Computed values

When Sc₈CN₃ (R3̄m, No. 166) is calculated with DFT-r2SCAN, the ρ(300 K) for 8 nm × 8 nm wire (r2SCAN, SOC-corrected where applicable) is 30.9 μΩ cm, the Drude relaxation time at 300 K (r2SCAN, with any spin-orbit correction) is 16.9 fs, the electron-phonon resistivity at 77 K in the Ziman approximation is 1.62 μΩ cm, the ωp (r2SCAN + SOC correction, if any) is 3.31 eV, the phonon-limited TCR at 300 K (r2SCAN, including any SOC correction) is 0.445 % per K and the resistivity anisotropy ρ_max/ρ_min (r2SCAN, with any spin-orbit correction) is 4.43. We ran DFT-r2SCAN on DyCd2 (P6/mmm) and found that its ρ(300 K) for 8 nm × 8 nm wire (r2SCAN, SOC-corrected where applicable) is 32.0 μΩ cm, its Drude relaxation time at 300 K (r2SCAN, with any spin-orbit correction) is 5.8 fs, its phonon contribution to the resistivity at 77 K from Ziman's formula with the r2SCAN functional and any spin-orbit coupling (SOC) correction is 6.66 μΩ cm, its ωp (r2SCAN + SOC correction, if any) is 5.41 eV, its phonon-limited TCR at 300 K (r2SCAN, including any SOC correction) is 0.339 % per K and its resistivity anisotropy ρ_max/ρ_min is 1.20. We ran DFT-r2SCAN on Nb₅Si₃B (P6₃/mcm, No. 193) and found that its ρ(300 K) for 8 nm × 8 nm wire (r2SCAN, SOC-corrected where applicable) is 51.2 μΩ cm, its Drude relaxation time at 300 K is 9.7 fs, its phonon contribution to the resistivity at 77 K from Ziman's formula with the r2SCAN functional and any spin-orbit coupling (SOC) correction is 4.22 μΩ cm, its ħω_p (r²SCAN) is 3.56 eV, its phonon-limited TCR at 300 K (r2SCAN, including any SOC correction) is 0.401 % per K and its resistivity anisotropy ρ_max/ρ_min (r2SCAN, with any spin-orbit correction) is 1.23. We ran DFT-r2SCAN on Ba4Ga3Si (Pmm2) and found that its ρ(300 K) for 8 nm × 8 nm wire (r2SCAN, SOC-corrected where applicable) is 163.6 μΩ cm, its Drude relaxation time at 300 K (r2SCAN, with any spin-orbit correction) is 4.1 fs, its phonon contribution to the resistivity at 77 K from Ziman's formula with the r2SCAN functional and any spin-orbit coupling (SOC) correction is 58.62 μΩ cm, its ωp (r2SCAN + SOC correction, if any) is 2.12 eV, its phonon-limited TCR at 300 K (r2SCAN, including any SOC correction) is 0.342 % per K and its resistivity anisotropy ρ_max/ρ_min is 8.50.